Cu3As (Pm-3m) / DFT-PBEsol (remark: doubtful) / mean electronic relative permittivity 8.471 / long-wavelength refractive index (mean over directions) 2.910
BaAg2GeSSe3 (P1), +2% uniaxial strain along [100] / evGW0@r2SCAN / calculated smallest direct gap 1.671 eV